DFT results

SnIn2MgO6 in R3, -0.5% uniaxial strain along [1-100] by r2SCAN -> atomic volume 11.9 Å³/atom
GaZnMg6 in I4/mmm by r2SCAN -> atomic volume 20.3 Å³/atom